Simulation summary

When RuO2 (P42/mnm) is measured, the formation enthalpy is -305 kJ/mol, or -1.054 eV/atom. With DFT (PBE), we obtain for rutile ruthenia a formation energy of -1.01 eV per atom.
With PW91, we obtain for Ga substituting for Ni (6-fold site) in Ni3S4 (Fd-3m) (8.33% Ga) a density of states within about 0.4 eV of the Fermi level of 0.614 states/eV per atom.
With DFT-LDA, we obtain for a neutral O vacancy in ZnLa2TiO6 (R-3) (30-atom cell, from the pure elements) (remark: doubtful: it includes the strain energy of another functional's geometry) a formation energy of 5.51 eV.
Calculations on hafnium titanate(010) (No. 18) (10.2 Å film) with DFT (PBEsol) yield a surface energy of 1.27 J/m².